Computed values

low-density a-InGaZnO4 (ρ = 5.24 g/cm³), In atom (with a share of the trapped electrons; neighbours O at 2.07, 2.22 and 2.26 Å; nearest metal In at 2.81 Å; 4.02 Å from the defect) at an O vacancy holding one H (charge -1; as H on metal; the missing O was bonded to 2 Ga and 1 Zn; nearest metals Ga at 1.8 Å, Zn at 2.0 Å, Ga at 2.8 Å, Zn at 3.1 Å and Zn at 3.6 Å) / LAK ΔSCF on r2SCAN geometries (remark: not checked against measurements; a learned potential made the glass; it may ionize in a larger cell; metals trap two of the electrons, and in HSE06 such forms are almost never as stable as charge +1; without the cell's charged background, about 0.2 eV higher per unit of positive charge) / In 3d core-level binding energy shift relative to the In average in the defect-free film: -0.54 eV